Simulation summary

compound & system & functional & remark & adsorption energy before reaction (negative if bound) [eV] & reaction energy (from the separated reactants to the product) [eV] \\
\hline
amorphous SiO2 with 4.1 F per nm² & etch step (*O)3SiF + CF4(g) → (*O)2SiF2 + *OCF3 (CF4 breaking the Si-O back bond), at the Si that starts bonded to F at 1.56, O at 1.61, O at 1.62 and O at 1.64 Å, whose 1.64 Å bond breaks, 1.45 nm² cell & HSE06-D3(BJ)//r2SCAN+rVV10 with a CCSD(T) cluster correction & not checked against measurements; one patch of a glass that a learned potential made; one site of one small amorphous model; the surface is metastable, as it has a lower form & -0.24 & -1.32 \\